Calculated properties

TaO2I (Cm, monoclinic) | r2SCAN+rVV10 | crystallographic density Dx 7.10 g/cm^3 | energy above the convex hull of competing phases 48 meV/atom | cohesion energy 6.20 eV/atom
GeAs2Te2 (P21/m) | r²SCAN | calculated band gap Eg 0.00 eV
sodium tin selenide Na2SnSe3 (Cmc2_1, orthorhombic) | r2SCAN+rVV10 | E_form -0.89 eV/atom
CsNaAc2O4 (P63/mmc) | r²SCAN | calculated direct band gap 3.47 eV
bismuth tantalum oxide BiTaO4 (Pnna, orthorhombic) | r²SCAN | crystallographic density Dx 9.06 g/cm^3 | energy above the convex hull of competing phases -32 meV/atom | cohesion energy 6.03 eV/atom [lab value: BiTaO4 (phase not stated): density = 9.149 g/cm³ (from XRD lattice parameters)]
SrCd(SeCN)4 (P-1, triclinic) | r2SCAN, of the electrons alone, at long wavelengths | refractive index (RI) 1.865 | birefringence Δn 0.390
indium tin bromide InSnBr3 (R3c, rhombohedral) | r2SCAN+rVV10 (remark: without LO-TO splitting) | highest optical phonon frequency at Γ 179 1/cm
lithium calcium chloride LiCaCl3 (C2/c, monoclinic), temperature: 300 | Boltzmann equation in r2SCAN | average lattice thermal conductivity at 300 K (r2SCAN) 1.35 W/(m·K)